* VPd7 intermetallic (Fm-3m): r2SCAN lowest Γ-point phonon frequency excluding acoustic modes (imaginary reported as negative) 63.32 cm⁻¹
* Zn2TiPbO6 (zinc titanium lead oxide) (R3): r2SCAN lowest Γ-point phonon frequency excluding acoustic modes (imaginary reported as negative) 101.7 cm⁻¹
* InGa2P3 (indium gallium phosphide) (Imm2): PBEsol lowest Γ-point phonon frequency excluding acoustic modes (imaginary reported as negative) 75.97 cm⁻¹, direction-averaged lattice contribution to the thermal conductivity at 300 K 44.68 W/m-K, average lattice thermal conductivity of the isotopically pure crystal at 300 K 46.33 W/m-K
* CuZnAlSe3 (Cm): r2SCAN lowest Γ-point phonon frequency excluding acoustic modes (imaginary reported as negative) 60.42 cm⁻¹
* Ag5Cu intermetallic (P4/mmm): r2SCAN lowest Γ-point phonon frequency excluding acoustic modes (imaginary reported as negative) 56.01 cm⁻¹
* TaNi intermetallic (Cmcm): HSE06 lowest Γ-point phonon frequency excluding acoustic modes (imaginary reported as negative) 115.5 cm⁻¹
* ZnAg2SiO4 (Pc), +0.5% strain applied along the [001] axis: PET-MAD-S 1.6 (machine-learned potential) lowest Γ-point phonon frequency excluding acoustic modes (imaginary reported as negative) 41.91 cm⁻¹
* Be4Se3O (P-43m): r2SCAN lowest Γ-point phonon frequency excluding acoustic modes (imaginary reported as negative) 154.7 cm⁻¹, mean clamped-ion dielectric constant 5.487, direction-averaged n(0) 2.342, refractive index difference ne − no 0.000